Computed values

Task: estimate the r2SCAN+rVV10 result for the (110) facet of tetragonal Be2GeSiN4 [I-4, no. 82].
Answer: surface energy 2.76 J/m²

Task: estimate the r2SCAN+rVV10 result for hexagonal Bi3CuNd5 [P63/mcm, no. 193].
Answer: energy of formation -0.86 eV per atom

Q: What does a photodiode's simulation (drift-diffusion, with HSE06's gap and carriers and r2SCAN+rVV10's spectrum) give for monoclinic KSbP2S6 [P21, no. 4]?
A: The bandwidth-efficiency product is 0.00 GHz.

Task: estimate the r2SCAN's bands fitted to HSE06's (with spin-orbit coupling) result for tetragonal SnGa4Sb2Te [I-4, no. 82] (temperature: 900, bands: hse06, carriers: electrons, doping: 19).
Answer: band gap of the bands used, in HSE06 with spin-orbit coupling 0.52 eV

Q: What does r2SCAN give for the (10-12) facet of hexagonal Bi3Ga3Y10 [P-62m, no. 189]?
A: The surface energy is 0.97 J/m².

Q: What does r2SCAN give for the (213) surface of chalcopyrite BeSnAs2 [I-42d] (remark: may be polar)?
A: The surface energy is 0.96 J/m².

Q: What does r2SCAN give for the (10-3) surface of Sr6Nb2O11 [P1] (remark: perhaps lowered by a distortion)?
A: The surface energy is 1.02 J/m².

Q: What does r2SCAN+U give for natrochalcite-type Ni2NaH3S2O10?
A: The energy of formation is -1.54 eV per atom.

Task: estimate the r2SCAN+rVV10 result for rhombohedral SnRh2Cs2 [R-3m, no. 166] (remark: the magnetic order is undecided).
Answer: largest atomic moment 0.04 μB, magnetisation 0.02 T and size of the spin polarisation at Fermi level 6 %

Q: What does Meep, on r2SCAN with the gap of HSE06 give for In3GaO6 [R-3]?
A: The efficiency of a flat lens's zone at 365 nm is 67.1 %.

Q: What does r2SCAN give for orthorhombic Ir2Mg2Ge [Immm, no. 71]?
A: The net moment is 0.00 μB per atom.

Task: estimate the r2SCAN+rVV10 result for trigonal BaSb2O6 [P-31m, no. 162].
Answer: bulk modulus 100 GPa